{"formula": "amorphous SiO2 with a surface OH density of 4.1 nm⁻²", "case": "band of the Si-O stretch of OH bonded to Si (mixed with the motion of the slab's own bonds; 4 modes per cell) at the reacting site before the step O-H* + Hf(NEtMe)4 → O-Hf(NEtMe)3* + HNEtMe, 1.5 nm² per periodic cell", "xc": "GGA-PBEsol", "remark": "not checked against measurements; one small patch, and a learned potential made the glass", "infrared intensity (per cell, field normal to the surface) [km/mol]": 230}
{"formula": "CH3C(C)CH* + O* -> CH3C(C)C* + OH* on Ru (0001)", "xc": "harmonic transition-state theory on RPBE//rev-vdW-DF2", "log10 of the forward rate constant in s⁻¹ (200 °C, per site at unit coverages)": -4.0, "log10 of the forward rate constant in s⁻¹ (300 °C, per site at unit coverages)": -1.0, "log10 of the forward rate constant in s⁻¹ (400 °C, per site at unit coverages)": 1.2, "log10 of the backward rate constant in s⁻¹ (300 °C, per site at unit coverages)": 5.5}
{"formula": "[Ru(H2O)6]³⁺ in aqueous solution", "case": "six-coordinate octahedral, total spin 1/2", "xc": "B3LYP-D4/C-PCM with no outer waters", "O-H bond length of the most positive H [Å]": 0.975, "zero-point energy [kJ/mol]": 409.2, "coordination number of Ru": 6}
{"formula": "bare TaC (100) substrate", "case": "surface C atom (bonded to 5 Ta; level with the surface's top heavy atom; one of 13 alike)", "xc": "RPBE ΔSCF on r2SCAN+rVV10 geometries", "remark": "its lab check passed, but had no case like this", "core-level C 1s binding energy (from the Fermi level, calibrated to one measured line) [eV]": 282.91, "core-level C 1s binding-energy shift (relative to the substrate's own line) [eV]": -0.30}
{"formula": "scandium trialuminide", "sg": "Pm-3m", "case": "Cr on Sc's site at the antiphase boundary on (111), one half-crystal displaced by 1/2[1-10] relative to the other", "xc": "r²SCAN", "magnetic moment of Cr (on the site nearest the fault plane) [μB]": 3.06, "magnetic moment of Cr (far from the fault) [μB]": 3.13}
{"formula": "amorphous indium gallium zinc oxide with an atomic ratio of In:Ga:Zn = 4:2:3", "case": "O atom (of a hydroxyl; neighbours Zn at 2.02 Å (which has 5 O), Zn at 2.03 Å (4 O), In at 2.45 Å (6 O); H at 0.973 Å; 0.97 Å from the defect) at interstitial H (charge +1; as a hydroxyl; nearest metals Zn at 2.4 Å, In at 2.5 Å, Zn at 2.5 Å, In at 2.6 Å and In at 2.6 Å), broadening of 1 eV, energy axis shifted so the ZnO peak matches experiment", "xc": "LAK with a full core hole on r2SCAN geometries", "remark": "not checked against measurements; a learned potential made the glass", "peak cross-section of the O K-edge absorption (1st of 3 peaks) [Mb]": 1.20, "peak cross-section of the O K-edge absorption (2nd of 3 peaks) [Mb]": 1.34, "peak cross-section of the O K-edge absorption (3rd of 3 peaks) [Mb]": 0.43}
{"formula": "gas-phase dissociative electron attachment e⁻ + GaMe(iBu) → Ga(iBu) + CH3⁻", "xc": "B2GP-PLYP-D3(BJ)//ωB97X-D3(BJ)", "remark": "not checked against measurements", "thermochemical threshold energy at 0 K [eV]": 1.49}
{"formula": "amorphous Ga-Zn oxide (Ga:Zn = 1:1)", "case": "O atom (bonded to 3 Ga; 3.67 Å from the defect) at an O vacancy holding two H (charge 0; as two H on metals; the missing O was bonded to 2 Ga and 1 Zn; nearest metals Ga at 1.8 Å, Zn at 1.9 Å, Ga at 2.2 Å, Zn at 3.2 Å and Ga at 3.2 Å)", "xc": "r²SCAN", "remark": "such values missed their lab check; a learned potential made the glass", "quadrupole coupling C_Q of ¹⁷O [MHz]": 6.15, "field-gradient asymmetry η": 0.26}
{"formula": "gas-phase Br atom loss from SBr⁺ to form S⁺", "xc": "ωB97M-V//ωB97X-D3(BJ)", "remark": "not checked against measurements", "dissociation energy at 0 K [eV]": 3.50}
{"formula": "one Ag atom on a free-standing graphene membrane with a N-substituted one-ring nanopore (6 C atoms missing, 6 rim atoms replaced by N)", "xc": "RPBE on r2SCAN+rVV10 geometries", "remark": "the same calculation in r2SCAN+rVV10 missed its lab check", "binding energy (at its deepest site, against the free atom, positive if bound) [eV]": 2.36, "energy relative to an adatom on the pristine sheet (at its deepest site) [eV]": -2.60}
{"formula": "InN (10-10) surface, otherwise clean", "case": "reaction Mg(C5H5)2(g) + NH2* → NH(MgC5H5)* + C5H6(g) (exchange with a surface group; the two bonds swap partners) at a surface In atom, adjacent N-H group, surface supercell of 1.61 nm²", "xc": "RPBE//r2SCAN+rVV10", "remark": "not checked against measurements; a higher saddle may lie on the way; a lower path may exist; the saddle covers only a later part of the step; the surface rearranged as it relaxed", "activation barrier (from the start of the path) [eV]": 1.96, "transition-state energy (relative to the separated reactants) [eV]": 1.33, "reverse barrier (from the adsorbed products) [eV]": 1.19}
{"formula": "amorphous-phase InGaZnO4", "case": "O atom (bonded to 3 In at 2.05 to 2.15 Å), defect-free, melt-quenched sample 4", "xc": "r²SCAN", "remark": "such values missed their lab check; a learned potential made the glass", "quadrupole coupling C_Q of ¹⁷O [MHz]": 4.75, "field-gradient asymmetry η": 0.27}
{"formula": "cobalt", "sg": "Fm-3m", "case": "free-standing 1.21 nm thick (100) film, 7-atomic-layer film with current flowing along [011] at 300 K", "xc": "GGA-PBEsol", "remark": "not checked against measurements", "ballistic conductance per width (Fermi level shifted by -0.2 eV) [G₀/nm]": 23.3, "ballistic conductance per width (Fermi level shifted by -0.1 eV) [G₀/nm]": 22.9, "ballistic conductance per width (Fermi level shifted by +0.1 eV) [G₀/nm]": 22.2, "ballistic conductance per width (Fermi level shifted by +0.2 eV) [G₀/nm]": 24.5}
{"formula": "α-germanium", "case": "substitutional Pd dopant, neutral defects at 1e20 cm⁻³", "xc": "r2SCAN + T-matrix and Boltzmann transport", "remark": "this method missed its lab check; the change in the bonds probably reaches beyond the atoms calculated; rough, as its electronic state depends on the k-points; rough, as an atom is too loosely held to be harmonic; rough, as its distortion may be an artifact of one k-point", "mean phonon-defect scattering rate from the mass change alone (0.5 THz) [ns⁻¹]": 0.0024, "mean phonon-defect scattering rate from the mass change alone (1 THz) [ns⁻¹]": 0.047, "mean phonon-defect scattering rate from the mass change alone (1.5 THz) [ns⁻¹]": 0.39, "mean phonon-defect scattering rate from the mass change alone (2 THz) [ns⁻¹]": 3.9, "mean phonon-defect scattering rate from the mass change alone (3 THz) [ns⁻¹]": 5.0, "mean phonon-defect scattering rate from the mass change alone (4 THz) [ns⁻¹]": 1.8}
{"formula": "B-doped wurtzite GaN with B on 8.33% of cation sites", "case": "(0001)-oriented film at 0% biaxial strain, single Ga44B4N48 special quasirandom structure, lowest unconstrained polarization-switching path found for 48 formula units", "xc": "r²SCAN", "remark": "not checked against measurements", "switching barrier [meV per formula unit]": 110.2}
{"formula": "single gas-phase pair of neutral K and Ru atoms", "case": "b = 0 trajectory on the lowest electronic state found, as a function of relative translational energy", "xc": "scalar-relativistic CCSD(T)", "remark": "not checked against measurements; less sure, as one determinant describes the pair poorly", "distance of closest approach (at 3 eV) [Å]": 1.784}